{"formula": "amorphous InGaZnO4 of low density (4.75 g/cm³)", "case": "In atom (bonded to 4 O; to 5 O without the defect; 2.37 Å from the defect) at an O vacancy holding one H (charge +1; as H on metal; the missing O was bonded to 2 In and 1 Ga; nearest metals Ga at 1.7 Å, In at 2.0 Å, In at 2.4 Å, Ga at 3.3 Å and Zn at 3.8 Å)", "xc": "HSE06 on r2SCAN geometries", "remark": "such values missed their lab check, which had only other elements; a learned potential made the glass", "quadrupole coupling C_Q of ¹¹⁵In [MHz]": -436}
{"formula": "amorphous InGaO_x (In/Ga = 3/1)", "case": "In atom (bonded to 6 O; to 5 O without the defect; 2.66 Å from the defect) at interstitial H (charge +1; as a hydroxyl; nearest metals In at 2.5 Å, In at 2.7 Å, In at 2.7 Å, In at 2.9 Å and In at 3.2 Å)", "xc": "HSE06 on r2SCAN geometries", "remark": "such values missed their lab check, which had only other elements; a learned potential made the glass", "quadrupole coupling C_Q of ¹¹⁵In [MHz]": 195}
{"formula": "amorphous multicomponent oxide with In, Ga and Zn cations in a mole ratio of 3:1:2", "case": "In atom (bonded to 6 O; 3.87 Å from the defect) at interstitial H (charge -1; as a hydroxyl; nearest metals Ga at 2.4 Å, In at 2.6 Å, Zn at 2.7 Å, In at 2.7 Å and In at 2.9 Å)", "xc": "r²SCAN", "remark": "such values missed their lab check, which had only other elements; a learned potential made the glass; metals trap two of the electrons, and in HSE06 such forms are almost never as stable as charge +1; includes a lasting rearrangement of the glass", "quadrupole coupling C_Q of ¹¹⁵In [MHz]": -196, "field-gradient asymmetry η": 0.53}